1. isolated slab with 8 metal-atom layers built from bulk P21/c HfO2 in the (101) orientation, with 3 H2O taken up on each face per 41 Å² cell: one-shot HSE06 on r2SCAN+rVV10 orbitals and geometries (remark: not checked against measurements) energy with respect to the bulk monoclinic (P21/c) phase and isolated H2O at 0 K 13.8 meV per cation
2. free-standing (110) slab of nonpolar orthorhombic (Pbcn) Hf0.5Zr0.5O2 with 4 cation layers, indexed on a 5.0 × 5.7 × 5.2 Å cell, Hf and Zr in alternate planes, with 3 H2O taken up on each face per 39 Å² cell: PBEsol on r2SCAN+rVV10 geometries (remark: not checked against measurements; it may have no barrier to the lower form; only metastable) energy with respect to the bulk monoclinic (P21/c) phase and isolated H2O at 0 K 38.6 meV per cation